DFT results

NaCl-type thulium nitride by r²SCAN -> mean Bader basin volume (Tm) 12.6 Å³, mean Bader basin volume (N) 14.7 Å³
MgMnAu6 (space group #12) by r²SCAN -> mean Bader basin volume (Mg) 5.6 Å³, mean Bader basin volume (Mn) 11.2 Å³, mean Bader basin volume (Au) 20.0 Å³
N-niobium pentoxide by r²SCAN -> mean Bader basin volume (Nb) 9.5 Å³, mean Bader basin volume (O) 15.4 Å³
Tl3Pu2O7 (space group #65) by r²SCAN+rVV10 -> mean Bader basin volume (Tl) 25.7 Å³, mean Bader basin volume (Pu) 14.0 Å³, mean Bader basin volume (O) 13.7 Å³
U3Cu3Sb4 (space group #220) by r²SCAN -> mean Bader basin volume (U) 22.5 Å³, mean Bader basin volume (Cu) 15.3 Å³, mean Bader basin volume (Sb) 28.7 Å³
C16H20O3S (space group #9) by r²SCAN+rVV10 -> mean Bader basin volume (C) 9.9 Å³, mean Bader basin volume (H) 6.6 Å³, mean Bader basin volume (O) 18.0 Å³, mean Bader basin volume (S) 7.0 Å³
Cs2Sc2TiS6 (space group #12) by r²SCAN+rVV10 -> mean Bader basin volume (Cs) 34.7 Å³, mean Bader basin volume (Sc) 10.1 Å³, mean Bader basin volume (Ti) 9.0 Å³, mean Bader basin volume (S) 29.7 Å³
MgRh3Ga2 (space group P-3m1) by r²SCAN -> mean Bader basin volume (Mg) 4.8 Å³, mean Bader basin volume (Rh) 18.1 Å³, mean Bader basin volume (Ga) 11.6 Å³
Pd7Pt3 (space group #12) by r²SCAN -> mean Bader basin volume (Pd) 14.3 Å³, mean Bader basin volume (Pt) 16.7 Å³
Hf2FeSi2 (space group #127) by r²SCAN -> mean Bader basin volume (Hf) 14.1 Å³, mean Bader basin volume (Fe) 15.0 Å³, mean Bader basin volume (Si) 18.0 Å³
Nb3V8Mo (space group #156) by r²SCAN -> mean Bader basin volume (Nb) 16.7 Å³, mean Bader basin volume (V) 13.5 Å³, mean Bader basin volume (Mo) 19.7 Å³
C4H12AgNSe5 (space group #9) by r²SCAN+rVV10 -> mean Bader basin volume (Ag) 22.2 Å³, mean Bader basin volume (C) 9.4 Å³, mean Bader basin volume (N) 7.3 Å³, mean Bader basin volume (H) 6.1 Å³, mean Bader basin volume (Se) 32.2 Å³
half-Heusler HoPtBi by r²SCAN -> mean Bader basin volume (Ho) 16.9 Å³, mean Bader basin volume (Pt) 27.3 Å³, mean Bader basin volume (Bi) 29.9 Å³
Fe2NbGa (space group #123) by r²SCAN -> mean Bader basin volume (Fe) 13.0 Å³, mean Bader basin volume (Nb) 14.1 Å³, mean Bader basin volume (Ga) 14.4 Å³
GdYPt2Ga4 (space group #38) by r²SCAN -> mean Bader basin volume (Gd) 17.0 Å³, mean Bader basin volume (Y) 15.1 Å³, mean Bader basin volume (Pt) 24.4 Å³, mean Bader basin volume (Ga) 16.7 Å³
ScZrRuCu (space group #216) by r²SCAN -> mean Bader basin volume (Sc) 10.6 Å³, mean Bader basin volume (Zr) 14.4 Å³, mean Bader basin volume (Ru) 25.3 Å³, mean Bader basin volume (Cu) 17.8 Å³
SrAgGa2Sn (space group Imm2) by r²SCAN -> mean Bader basin volume (Sr) 20.2 Å³, mean Bader basin volume (Ag) 23.6 Å³, mean Bader basin volume (Ga) 21.3 Å³, mean Bader basin volume (Sn) 30.3 Å³
Bi6ZrO12 (space group #148) by r²SCAN -> mean Bader basin volume (Bi) 17.8 Å³, mean Bader basin volume (Zr) 10.3 Å³, mean Bader basin volume (O) 14.5 Å³
Nb5VRu4 (space group #12) by r²SCAN -> mean Bader basin volume (Nb) 14.1 Å³, mean Bader basin volume (V) 11.0 Å³, mean Bader basin volume (Ru) 18.9 Å³
SrAg2In5 (space group #71) by r²SCAN -> mean Bader basin volume (Sr) 22.1 Å³, mean Bader basin volume (Ag) 24.6 Å³, mean Bader basin volume (In) 26.0 Å³
HgAl4O7 (space group #15) by r²SCAN -> mean Bader basin volume (Hg) 19.3 Å³, mean Bader basin volume (Al) 3.5 Å³, mean Bader basin volume (O) 16.6 Å³
La3Ru2Al3 (space group #12) by r²SCAN -> mean Bader basin volume (La) 23.8 Å³, mean Bader basin volume (Ru) 26.6 Å³, mean Bader basin volume (Al) 22.2 Å³
ZnInGaSe3S (space group P1) by r²SCAN+rVV10 -> mean Bader basin volume (Zn) 14.4 Å³, mean Bader basin volume (In) 20.1 Å³, mean Bader basin volume (Ga) 14.0 Å³, mean Bader basin volume (Se) 31.8 Å³, mean Bader basin volume (S) 28.9 Å³
LuPtGa (space group #62) by r²SCAN -> mean Bader basin volume (Lu) 14.2 Å³, mean Bader basin volume (Pt) 26.1 Å³, mean Bader basin volume (Ga) 15.3 Å³
CuAgZn2 (space group #119) by r²SCAN -> mean Bader basin volume (Cu) 13.3 Å³, mean Bader basin volume (Ag) 17.0 Å³, mean Bader basin volume (Zn) 12.9 Å³
Ti4Ga5Sn (space group #83) by r²SCAN -> mean Bader basin volume (Ti) 11.9 Å³, mean Bader basin volume (Ga) 18.1 Å³, mean Bader basin volume (Sn) 24.0 Å³
Rb(O2)3 (space group #15) by r²SCAN -> mean Bader basin volume (Rb) 25.4 Å³, mean Bader basin volume (O) 13.6 Å³
BaMgSnTe3 (space group #11) by r²SCAN+rVV10 -> mean Bader basin volume (Ba) 29.6 Å³, mean Bader basin volume (Mg) 7.4 Å³, mean Bader basin volume (Sn) 26.8 Å³, mean Bader basin volume (Te) 50.2 Å³
Sc6InGa2 (space group #71) by r²SCAN -> mean Bader basin volume (Sc) 16.2 Å³, mean Bader basin volume (In) 42.3 Å³, mean Bader basin volume (Ga) 30.1 Å³
Mg7(HPO4)4(PO4)2 (space group #2) by r²SCAN -> mean Bader basin volume (Mg) 4.8 Å³, mean Bader basin volume (H) 1.2 Å³, mean Bader basin volume (P) 2.7 Å³, mean Bader basin volume (O) 15.0 Å³
dysprosium titanate (Dy2Ti2O7) (space group #227) by r²SCAN -> mean Bader basin volume (Dy) 13.1 Å³, mean Bader basin volume (Ti) 6.8 Å³, mean Bader basin volume (O) 12.6 Å³
Y2Ti3Ge4 (space group #14) by r²SCAN -> mean Bader basin volume (Y) 15.5 Å³, mean Bader basin volume (Ti) 12.1 Å³, mean Bader basin volume (Ge) 25.4 Å³